At the r²SCAN level, monoclinic Ge3 O8 Pb1 (C2/m) shows an atomic volume of 10.4 Å³/atom. At the SevenNet-l3i5 (machine-learned potential) level, rhombohedral Cd1 Hg2 Se5 Zn2 (R3m) shows an atomic volume of 27.7 Å³/atom. At the PBE level, hexagonal Al9 Mn2 Sr1 (P6/mmm) shows an atomic volume of 18.4 Å³/atom. At the PBEsol level, tetragonal Al4 Si1 Sn1 Te2 (I-4) shows an atomic volume of 28.1 Å³/atom.